BiTeS (P1, no. 1) / PBEsol / Γ-point frequency of the computational cell's topmost phonon branch: 314.2 1/cm
FeNiCo2Ge8 (Immm, no. 71) / SevenNet-l3i5 (machine-learned potential) (remark: doubtful: it relaxed to a cell whose proportions differ from the given one's by over 8%) / Γ-point frequency of the computational cell's topmost phonon branch: 335.3 1/cm / mixing enthalpy with respect to Cmmm FeCoGe4 and Cmmm NiCoGe4: 4.259 meV/atom